{"compound": "tetragonal La2CoIn", "space_group": "P4/mmm, tetragonal", "method": "r²SCAN", "unscreened intraband plasma energy [eV]": 3.84, "smallest principal Drude plasma energy ħω_p [eV]": 3.47, "lowest-energy plasmon [eV]": 11.45, "solar energy absorption of an opaque layer [%]": 42, "luminous transmittance T_lum for a 10 nm thin film [%]": 19, "spectral width of the indefinite-permittivity range [eV]": 0.00}